{"compound": "ordered MoS1.5Se0.5", "space_group": "P3m1", "system": "uniaxial strain ∥ [1-100]: -0.5%", "method": "HSE06@PBE", "calculated smallest direct gap [eV]": 1.977}
{"compound": "CaH2O2", "system": "sheet, +1.5% biaxial strain in its plane", "method": "PBE", "calculated smallest direct gap [eV]": 3.675}